Simulation summary

optB88-vdW//r2SCAN+rVV10 run on bare Cu(111), reaction RuO4 → RuO3* + O* at a full inhibitor layer of 1-hexyne (bound by BuCCH → C6H9* + ½ H2; 6.1 per nm²), 1.48 nm² cell (remark: not checked against measurements; the inhibitors move aside, over an unknown barrier) finished: reaction energy (from the separated reactants to the adsorbed products) = -1.22 eV
DFT (r2SCAN) run on monolayer NbOI2 in the NbOI2-type structure, at -4% biaxial strain, in a form with no polar shift, on the polar form's lattice (remark: not checked against measurements; it has no polar well) finished: energy relative to the polar form = 0.0 meV per 8-atom cell
optB88-vdW//rev-vdW-DF2 run on SiCl4 adsorbed on Si-terminated Mo5Si3(110) (remark: the same calculation in rev-vdW-DF2 missed its lab check) finished: adsorption energy (negative if bound) = -0.51 eV, formation energy (against HCl(g), SiH4(g) and H2(g)) = -3.77 eV
DFT (PBEsol) run on B1-phase AlN with Sc occupying 50% of cation sites, stress-free, one quasi-random Al24Sc24N48 cell finished: lattice constant a = 4.284 Å
harmonic transition-state theory on optB88-vdW//rev-vdW-DF2 run on elementary step CHCOH* + * → CCOH* + H* on Ru(10-11) (remark: the same calculation in rev-vdW-DF2 missed its lab check on barriers) finished: log10 of the forward rate constant in s⁻¹ (200 °C) = 6.1, log10 of the forward rate constant in s⁻¹ (300 °C) = 7.4, log10 of the forward rate constant in s⁻¹ (400 °C) = 8.3, log10 of the backward rate constant in s⁻¹ (300 °C, per site at unit coverages) = 6.1, log10 of the reaction probability per collision from the gas (300 °C) = 0.0
rev-vdW-DF2 run on Rh(111) with adsorbed cyclo-CCHCH2CHCHCHCH2CH finished: shortest bond from adsorbate C to surface Rh = 2.06 Å, longest C-C bond length within the adsorbate = 1.53 Å
transition-state theory on rev-vdW-DF2//r2SCAN+rVV10 run on native oxide of molybdenum, modeled as amorphous MoO3 with 4.1 OH per nm², methoxo(methyl)bis(methylcyclopentadienyl)hafnium adsorbed, 1.46 nm² cell (remark: not checked against measurements; a lower, reacted state exists; an electron probably moves on adsorption; one patch of a glass that a learned potential made) finished: Arrhenius activation energy of molecular desorption (250 °C) = 0.85 eV, log10 of the rate constant of molecular desorption in s⁻¹ (150 °C) = 9.0, log10 of the rate constant of molecular desorption in s⁻¹ (250 °C) = 10.9, log10 of the rate constant of molecular desorption in s⁻¹ (350 °C) = 12.2, log10 of the rate constant of molecular desorption in s⁻¹ (450 °C) = 13.2
DLPNO-CCSD(T)/CBS//B3LYP-D4 plus ωB97M-V/SMD solvation run on reaction of the F⁻ anion with Si(OH)3–NHBH2 (model compound for SiBN) that cleaves the Si–N linkage in water, 3 further explicit waters, etchant at 1 mol/L, associative path (remark: this method missed its lab check) finished: Gibbs energy of the reactant complex relative to the separated reactants (25 °C) = 14.1 kJ/mol, Gibbs energy of the first transition state relative to the separated reactants (Si-F forms, 25 °C) = 41.3 kJ/mol, Gibbs energy of the intermediate relative to the separated reactants (adduct, 25 °C) = 27.1 kJ/mol, Gibbs energy of the second transition state relative to the separated reactants (Si-N breaks and H transfer, 25 °C) = 94.7 kJ/mol, Gibbs energy of the product complex relative to the separated reactants (25 °C) = -18.0 kJ/mol
DD-r2SCAN run on baddeleyite-type HfO2, Hf-site vacancy, net spin 1 μB at charge -1 and 0 μB at charge -2, in a metastable form at charge -2 (remark: one charge is never the lowest (negative U)) finished: mass-weighted displacement ΔQ between the charge states (-1/-2) = 5.69 amu^½ Å, largest displacement of an atom between the charge states (-1/-2) = 0.89 Å
r2SCAN+rVV10 on rev-vdW-DF2 geometries run on bare (111)-oriented Cu2O surface, ordered monolayer of the amine C6H7N (R-NH2 → RNH2*, R = phenyl) (remark: this kind of calculation missed its lab check; a non-stoichiometric surface may be more stable; at one density or more, not every molecule is bonded to the surface; at one density or more, includes a rearrangement of the surface) finished: packing density with the lowest energy per molecule (out of 3.23 and 4.84) = 3.23 molecules/nm²
ωB97M-V without VV10//ωB97X-D3(BJ) run on gaseous SiH3(SH), name: (sulfanyl)silane (remark: not checked against measurements) finished: mean static electronic polarizability = 7.55 Å³
B2GP-PLYP-D3(BJ)//ωB97X-D3(BJ) run on gas-phase ion-pair formation e⁻ + InMe(OiPr) → In(OiPr)⁺ + CH3⁻ + e⁻ (remark: not checked against measurements) finished: thermochemical threshold energy at 0 K = 8.86 eV